DFT results

Formula	Space group	System	Theory	Remark	Result
MgHgTe2	I-42d	-	r²SCAN+rVV10 and r²SCAN	-	stiffness matrix element C11 50.2 GPa; stiffness matrix element C12 35.5 GPa; stiffness matrix element C13 35.8 GPa; stiffness matrix element C33 51.9 GPa; stiffness matrix element C44 18.7 GPa; stiffness matrix element C66 18.5 GPa
CaFe2As2	I4/mmm	-	r2SCAN	-	calcium phonon band centre 126 cm^-1; iron phonon band centre 192 cm^-1; arsenic phonon band centre 159 cm^-1
ZnInGaTe2Se2	C2	-	r²SCAN and r²SCAN+rVV10	signs depend on the cell's orientation	Pockels coefficient r63 -0.03 pm/V; Pockels coefficient r52 0.00 pm/V
rhombohedral NdAl3(BO3)4	-	-	r2SCAN	-	maximum phonon wavenumber 1472 cm^-1; frequency of the uppermost LO branch as q → 0 1472 cm^-1; average phonon wavenumber 580 cm^-1; Debye temp. (from avg. phonon frequency) 1113 K; max. phononic bandgap width 171 cm^-1; E_ZPE 107.9 meV per atom
CaMg3Si4O12	C2	-	r2SCAN	-	calculated energy gap of the non-polar reference 3.90 eV
CsNdTe2	R-3m	CB electrons	r²SCAN + SOC	-	thermoelectric power at 900 K and a carrier density of 1e+18 cm⁻³ -667 uV/K; thermoelectric power at 900 K and a carrier density of 1e+19 cm⁻³ -471 uV/K; thermoelectric power at 900 K and a carrier density of 1e+20 cm⁻³ -277 uV/K; thermoelectric power at 900 K and a carrier density of 1e+21 cm⁻³ -110 uV/K
Cu3AsS4	I-42m	-	r2SCAN	-	thermal pressure coefficient along the a axis at 300 K 3.0 MPa/K; ∂Pb/∂T at constant strain at 300 K 3.0 MPa/K; c-axis thermal pressure coefficient at 300 K 2.9 MPa/K
YCuSnSe2S	Cmcm	-	r2SCAN	has imaginary modes	high-frequency dielectric constant 11.0; refractive index 3.32; optical birefringence 0.168; below-bandgap Fresnel reflectance 0.288; clamped-ion polarisability 24.9 Å³ per formula unit; highest infrared-active longitudinal optical mode frequency 287 cm^-1
Hf3Cu4Ge2	P-62m	-	r2SCAN	-	free-carrier plasma frequency 2.4 eV; RMS Fermi speed 0.31 ×10⁶ m/s; electronic density of states N(EF) for both spin directions 0.37 per eV per atom; electron–phonon coupling constant λ 0.34; transport e-ph coupling strength (λtr) 0.37; phonon energy at which the cumulative transport electron-phonon coupling reaches half its total 15 meV
VF4	P21/c	-	r²SCAN+U+rVV10	-	maximum phonon wavenumber 869 cm^-1; frequency of the uppermost LO branch as q → 0 866 cm^-1; average phonon wavenumber 328 cm^-1; Debye temp. (from avg. phonon frequency) 629 K; max. phononic bandgap width 49 cm^-1; E_ZPE 61.0 meV per atom
Ba5ZrN4F2	Amm2	-	r²SCAN + SOC	The undoped crystal's own electrons and holes change the coefficient by 10 μV/K or more up to 10¹⁸ per cm³ at 900 K, and the second set's often at heavier doping and lower temperature too. Those values hang on the gap, and on giving electrons and holes the same relaxation time. r2SCAN usually makes a gap too narrow. HSE06 gives these bands a gap of 1.81 eV	900 K intrinsic carrier concentration 5.8e+16 per cm³
half-Heusler YNiBi	F-43m	electrons	HSE06 + SOC	-	thermoelectric power at 900 K and a carrier density of 1e+18 cm⁻³ -20 uV/K; thermoelectric power at 900 K and a carrier density of 1e+19 cm⁻³ -46 uV/K; thermoelectric power at 900 K and a carrier density of 1e+20 cm⁻³ -206 uV/K; thermoelectric power at 900 K and a carrier density of 1e+21 cm⁻³ -123 uV/K